Simulation summary

Calculations on zircon-type holmium vanadate(1 0 0) surface (3.6 Å film) with DFT (PBEsol) yield an EA of 5.74 eV.
With r2SCAN meta-GGA, we obtain for the (001) surface of Ga2Al3N5 (space group I4/mmm) (10.3 Å film) an EA of 1.96 eV.
With HSE12s, we obtain for a 2D slab of monoclinic CdGeBr4 (space group C2/m, monoclinic) (1 layer) an EA of 3.45 eV.
Calculations on monoclinic K2TiBr4I2(0 0 1) surface (space group C2/m, monoclinic) (6.2 Å film) with HSE06 hybrid DFT yield an EA of 4.29 eV.
With HSE06+D3(BJ), we obtain for a 2D slab of triclinic niobium oxydibromide (NbOBr2) (space group P-1, triclinic) (1 layer) an EA of 4.57 eV.
With optB88-vdW, we obtain for tetragonal SrPdTe(1 1 0) surface (space group I41md, tetragonal) (4.7 Å film) an EA of 3.51 eV.
With r2SCAN+rVV10, we obtain for a (10-11) slab of rhombohedral calcium titanium trioxide (CaTiO3) (space group R-3, rhombohedral) (13.1 Å film) an EA of 1.27 eV.
With HISS, we obtain for the (11-20) surface of LiRaFeF6 (space group P312) (8.0 Å film) an EA of 3.56 eV.
Calculations on a 2D slab of ordered In0.75Ga0.25Te with PBEsol+D3(BJ) (remark: doubtful) yield an EA of 3.90 eV.
With DFT (PBEsol), we obtain for orthorhombic ordered Ga0.5In0.5As(1 1 0) surface (space group Pmc21, orthorhombic) (7.2 Å film) an EA of 4.02 eV.
Calculations on tetragonal Ca4PbTe5(0 0 1) surface (space group I4/mmm, tetragonal) (15.8 Å film) with DFT (PBEsol) yield an EA of 3.08 eV.
Calculations on hexagonal tripotassium bismuthide(0001) surface (space group P63/mmc, hexagonal) (5.4 Å film) with MS1 yield an EA of 1.79 eV.
With WC, we obtain for orthorhombic PbSn2Te3(1 0 0) surface (space group Immm, orthorhombic) (9.0 Å film) an EA of 3.77 eV.
With sX-LDA, we obtain for a sheet of CaPb2Br6 (space group C2/m) (1 layer) an EA of 3.99 eV.
With DFT (PBEsol), we obtain for monoclinic ordered ZnSe0.5Te0.5(0 1 0) surface (space group Cm, monoclinic) (8.3 Å film) an EA of 3.57 eV.
Calculations on orthorhombic ordered Cd0.5Hg0.5Te(1 0 0) surface (space group Pnma, orthorhombic) (11.6 Å film) with DFT-LDA yield an EA of 4.19 eV.
With HSE06 hybrid DFT, we obtain for the (110) surface of Rb2CdZn2O4 (space group C2/m) (13.1 Å film) an EA of 1.71 eV.
Calculations on the (010) surface of Mg3Se2Te (space group Cc) (19.4 Å film) with r2SCAN+rVV10 yield an EA of 3.32 eV.
Calculations on cubic Rb2ReBr6(1 1 1) surface (space group Fm-3m, cubic) (12.1 Å film) with DFT-LDA (remark: not the ground state) yield an EA of 4.71 eV.
With DFT (PBEsol), we obtain for monoclinic Sr2AlGeAs(1 0 0) surface (space group P21/m, monoclinic) (14.6 Å film) an EA of 3.09 eV.
Calculations on a (0 1 0) slab of orthorhombic titanium orthosilicate (TiSiO4) (space group Cmmm, orthorhombic) (9.4 Å film) with DFT (PBEsol) yield an EA of 6.83 eV.
Calculations on cubic Fr2Se(1 1 0) surface (space group Fm-3m, cubic) (6.0 Å film) with DFT (PBEsol) yield an EA of 1.61 eV.
With optB86b-vdW, we obtain for a 2D slab of monoclinic Hf2ZrSnS8 (space group C2/m, monoclinic) (3 layers) an EA of 5.75 eV.
Calculations on hexagonal ordered CaCuP0.5As0.5(11-20) surface (space group P-6m2, hexagonal) (4.1 Å film) with HSE06 hybrid DFT yield an EA of 2.67 eV.